First-principles data

PtPdHg2 (C2/m, No. 12); PET-OMAD-S (machine-learned potential) (remark: without LO-TO splitting); highest Γ-point phonon frequency 187 cm-1
HgZnTe2 (P3m1), +0.5% uniaxial strain along [0001]; PBE (remark: without LO-TO splitting); highest Γ-point phonon frequency 174 cm-1
Li2ZnOSe (P4/mmm, No. 123), -1.2% [100] uniaxial strain; PBE (remark: without LO-TO splitting); highest Γ-point phonon frequency 524 cm-1
δ-tungsten mononitride, -1% isotropic strain within the (0001) plane; LDA (remark: without LO-TO splitting); highest Γ-point phonon frequency 509 cm-1
Mn2CoPd (P4/mmm, No. 123); SevenNet-l3i5 (machine-learned potential) (remark: without LO-TO splitting); highest Γ-point phonon frequency 303 cm-1
NaCl-type scandium monoarsenide; PBE (remark: without LO-TO splitting); highest Γ-point phonon frequency 233 cm-1
LaMnZn2 (P4/mmm, No. 123); SevenNet-l3i5 (machine-learned potential) (remark: without LO-TO splitting); highest Γ-point phonon frequency 169 cm-1
Sc2AlN3 (P-3m1); LDA (remark: without LO-TO splitting); highest Γ-point phonon frequency 716 cm-1
K2NiF4-type barium orthoplumbate, under 5 GPa; PET-OMat-S (machine-learned potential) (remark: without LO-TO splitting); highest Γ-point phonon frequency 586 cm-1
MgAu2SiS4 (Pmn2_1, No. 31); PET-OMat-S (machine-learned potential) (remark: without LO-TO splitting); highest Γ-point phonon frequency 497 cm-1
WC-type molybdenum monocarbide, under 3 GPa; RPBE (remark: without LO-TO splitting); highest Γ-point phonon frequency 598 cm-1
MgCdTe2 (P-4m2, No. 115), uniaxial [001] strain of +2.4%, laterally clamped; PBE+D3(BJ) (remark: without LO-TO splitting); highest Γ-point phonon frequency 273 cm-1
Th3Pb2 (P4/mbm); SevenNet-l3i5 (machine-learned potential) (remark: without LO-TO splitting); highest Γ-point phonon frequency 122 cm-1
HfGe2NbO8 (C222); MACE-MPA-0 (machine-learned potential) (remark: without LO-TO splitting); highest Γ-point phonon frequency 744 cm-1
In2SeS (P-6m2); PBE+D4 (remark: without LO-TO splitting); highest Γ-point phonon frequency 276 cm-1
gamma-titanium monoaluminide (P4/mmm, No. 123), under 3 GPa; PBE (remark: without LO-TO splitting); highest Γ-point phonon frequency 317 cm-1